DFT results

Compound; Symmetry; System; expt.; Functional; Remark; Result
ZnAl2GeN4; Pmn21; temperature: 300; -; Boltzmann equation in r²SCAN; -; "mean lattice thermal conductivity in r2SCAN at 300 K 72.85 W/(m K); lattice thermal conductivity in its worst direction at 300 K by the Boltzmann equation in r2SCAN 65.64 W/(m K); ratio of the best direction's lattice thermal conductivity to the worst's at 300 K by the Boltzmann equation in r2SCAN 1.17; mean width of the phonons, as a share of their frequency, at 300 K by the Boltzmann equation in r2SCAN 0.43 %; share of the lattice thermal conductivity that is tunnelling between modes at 300 K by the Boltzmann equation in r2SCAN 0.21 %"
GaNd3Te2; C2/m; temperature: 300; -; Boltzmann equation in r²SCAN; "without scattering by electrons; metallic, and in good metals electrons carry most of the heat; the lattice part leaves out scattering by electrons, so may be too high"; "mean lattice thermal conductivity in r2SCAN at 300 K 10.0 W/(m K); lattice thermal conductivity in its worst direction at 300 K by the Boltzmann equation in r2SCAN 9.26 W/(m K); ratio of the best direction's lattice thermal conductivity to the worst's at 300 K by the Boltzmann equation in r2SCAN 1.18"
Gd3As2Te; C2/m; temperature: 300; -; Boltzmann equation in r²SCAN; "without scattering by electrons or spins; metallic, and in good metals electrons carry most of the heat; the lattice part leaves out scattering by electrons, so may be too high"; "mean lattice thermal conductivity in r2SCAN at 300 K 9.25 W/(m K); lattice thermal conductivity in its worst direction at 300 K by the Boltzmann equation in r2SCAN 8.62 W/(m K); ratio of the best direction's lattice thermal conductivity to the worst's at 300 K by the Boltzmann equation in r2SCAN 1.15"
Gd2CaTe4; C2/m; temperature: 300; -; Boltzmann equation in r²SCAN; without scattering by spins; "mean lattice thermal conductivity in r2SCAN at 300 K 2.5 W/(m K); lattice thermal conductivity in its worst direction at 300 K by the Boltzmann equation in r2SCAN 1.60 W/(m K); ratio of the best direction's lattice thermal conductivity to the worst's at 300 K by the Boltzmann equation in r2SCAN 2.25"
ordered Mg0.2Zn0.8O; Cm; temperature: 300; -; Boltzmann equation in r²SCAN; -; "mean lattice thermal conductivity in r2SCAN at 300 K 24.3 W/(m K); lattice thermal conductivity in its worst direction at 300 K by the Boltzmann equation in r2SCAN 21.07 W/(m K); ratio of the best direction's lattice thermal conductivity to the worst's at 300 K by the Boltzmann equation in r2SCAN 1.32; mean width of the phonons, as a share of their frequency, at 300 K by the Boltzmann equation in r2SCAN 0.91 %; share of the lattice thermal conductivity that is tunnelling between modes at 300 K by the Boltzmann equation in r2SCAN 1.73 %"
ZnHg2S3; Cc; temperature: 300; -; Boltzmann equation in r²SCAN; -; "mean lattice thermal conductivity in r2SCAN at 300 K 0.582 W/(m K); lattice thermal conductivity in its worst direction at 300 K by the Boltzmann equation in r2SCAN 0.47 W/(m K); ratio of the best direction's lattice thermal conductivity to the worst's at 300 K by the Boltzmann equation in r2SCAN 1.61; mean width of the phonons, as a share of their frequency, at 300 K by the Boltzmann equation in r2SCAN 5.48 %; share of the lattice thermal conductivity that is tunnelling between modes at 300 K by the Boltzmann equation in r2SCAN 25.64 %"
InSb-I; -; temperature: 300; thermal conductivity = 18 W/(m K) (1e+17 carriers per cm³, 273 K, n-type); Boltzmann equation in r²SCAN; without scattering by electrons; "mean lattice thermal conductivity in r2SCAN at 300 K 16.0 W/(m K); lattice thermal conductivity in its worst direction at 300 K by the Boltzmann equation in r2SCAN 16.03 W/(m K); ratio of the best direction's lattice thermal conductivity to the worst's at 300 K by the Boltzmann equation in r2SCAN 1.00"
HfZn2O4; P4122; temperature: 300; -; Boltzmann equation in r²SCAN; -; "mean lattice thermal conductivity in r2SCAN at 300 K 4.07 W/(m K); lattice thermal conductivity in its worst direction at 300 K by the Boltzmann equation in r2SCAN 3.93 W/(m K); ratio of the best direction's lattice thermal conductivity to the worst's at 300 K by the Boltzmann equation in r2SCAN 1.10; mean width of the phonons, as a share of their frequency, at 300 K by the Boltzmann equation in r2SCAN 3.70 %; share of the lattice thermal conductivity that is tunnelling between modes at 300 K by the Boltzmann equation in r2SCAN 13.16 %"
RbSbTeO6; Imma; temperature: 300; -; Boltzmann equation in r²SCAN; -; "mean lattice thermal conductivity in r2SCAN at 300 K 3.1 W/(m K); lattice thermal conductivity in its worst direction at 300 K by the Boltzmann equation in r2SCAN 2.89 W/(m K); ratio of the best direction's lattice thermal conductivity to the worst's at 300 K by the Boltzmann equation in r2SCAN 1.19; mean width of the phonons, as a share of their frequency, at 300 K by the Boltzmann equation in r2SCAN 2.65 %; share of the lattice thermal conductivity that is tunnelling between modes at 300 K by the Boltzmann equation in r2SCAN 13.80 %"
AuY2Se; R-3m; temperature: 300; -; Boltzmann equation in r²SCAN; "without scattering by electrons; metallic, and in good metals electrons carry most of the heat; the lattice part leaves out scattering by electrons, so may be too high"; "mean lattice thermal conductivity in r2SCAN at 300 K 3.73 W/(m K); lattice thermal conductivity in its worst direction at 300 K by the Boltzmann equation in r2SCAN 3.49 W/(m K); ratio of the best direction's lattice thermal conductivity to the worst's at 300 K by the Boltzmann equation in r2SCAN 1.21"
Ba2InTaO6; Fm-3m; temperature: 300; -; Boltzmann equation in r²SCAN; -; "mean lattice thermal conductivity in r2SCAN at 300 K 6.59 W/(m K); lattice thermal conductivity in its worst direction at 300 K by the Boltzmann equation in r2SCAN 6.59 W/(m K); ratio of the best direction's lattice thermal conductivity to the worst's at 300 K by the Boltzmann equation in r2SCAN 1.00; mean width of the phonons, as a share of their frequency, in r2SCAN at 300 K 2.1 %; share of the lattice thermal conductivity that is tunnelling between modes at 300 K by the Boltzmann equation in r2SCAN 5.78 %"
ZnSiP2; P-4m2; temperature: 300; -; Boltzmann equation in r²SCAN; -; "mean lattice thermal conductivity in r2SCAN at 300 K 39.2 W/(m K); lattice thermal conductivity in its worst direction at 300 K by the Boltzmann equation in r2SCAN 26.67 W/(m K); ratio of the best direction's lattice thermal conductivity to the worst's at 300 K by the Boltzmann equation in r2SCAN 1.71; mean width of the phonons, as a share of their frequency, at 300 K by the Boltzmann equation in r2SCAN 0.66 %; share of the lattice thermal conductivity that is tunnelling between modes at 300 K by the Boltzmann equation in r2SCAN 0.14 %"
Y2GaTe; R-3m; temperature: 300; -; Boltzmann equation in r²SCAN; "without scattering by electrons; metallic, and in good metals electrons carry most of the heat; the lattice part leaves out scattering by electrons, so may be too high"; "mean lattice thermal conductivity in r2SCAN at 300 K 8.9 W/(m K); lattice thermal conductivity in its worst direction at 300 K by the Boltzmann equation in r2SCAN 8.22 W/(m K); ratio of the best direction's lattice thermal conductivity to the worst's at 300 K by the Boltzmann equation in r2SCAN 1.25"
Cd2CuBS4; I-4; temperature: 300; -; Boltzmann equation in r²SCAN; -; "mean lattice thermal conductivity in r2SCAN at 300 K 3.9 W/(m K); lattice thermal conductivity in its worst direction at 300 K by the Boltzmann equation in r2SCAN 2.99 W/(m K); ratio of the best direction's lattice thermal conductivity to the worst's at 300 K by the Boltzmann equation in r2SCAN 1.45; mean width of the phonons, as a share of their frequency, at 300 K by the Boltzmann equation in r2SCAN 2.20 %; share of the lattice thermal conductivity that is tunnelling between modes at 300 K by the Boltzmann equation in r2SCAN 3.00 %"
Sn5Te6; C2/m; temperature: 300; -; Boltzmann equation in r²SCAN; "without scattering by electrons; metallic, and in good metals electrons carry most of the heat; the lattice part leaves out scattering by electrons, so may be too high"; "mean lattice thermal conductivity in r2SCAN at 300 K 1.1 W/(m K); lattice thermal conductivity in its worst direction at 300 K by the Boltzmann equation in r2SCAN 0.92 W/(m K); ratio of the best direction's lattice thermal conductivity to the worst's at 300 K by the Boltzmann equation in r2SCAN 1.51"
BiAc; Fm-3m; temperature: 300; -; Boltzmann equation in r²SCAN; "without scattering by electrons; metallic, and in good metals electrons carry most of the heat; the lattice part leaves out scattering by electrons, so may be too high"; "mean lattice thermal conductivity in r2SCAN at 300 K 11.7 W/(m K); lattice thermal conductivity in its worst direction at 300 K by the Boltzmann equation in r2SCAN 11.70 W/(m K)"